First-principles data

1. pristine copper (111) substrate, surface Cu atom (bonded to 9 Cu, and to Cl of the adsorbate; 0.1 Å above the adsorbate-free surface's top heavy atom) beside intact adsorbed SiMe3Cl, adsorption density 1.14 nm⁻²: r2SCAN ΔSCF on r2SCAN+rVV10 geometries (remark: its lab check passed, but had no case like this) Cu 2p3/2 XPS peak position on a Fermi-referenced binding-energy scale calibrated with one measured line 932.55 eV, Cu 2p3/2 BE shift from the substrate signal -0.25 eV, initial-state component of the Cu 2p3/2 binding energy shift with respect to the substrate line -0.35 eV, final-state contribution to the Cu 2p3/2 core-level shift relative to the substrate peak 0.10 eV